- clean C54-TiSi2(001), F atom (bonded to B, and to Ti of the surface; one of 2 alike) of intact adsorbed BF3, coverage 0.64 per nm²: PBEsol ΔSCF on r2SCAN+rVV10 geometries (remark: its lab check passed, but had no case like this; the thin slab distorts; the surface is metastable, as it has a lower form) F 1s BE (vs. EF, one-point calibration to experiment) 686.17 eV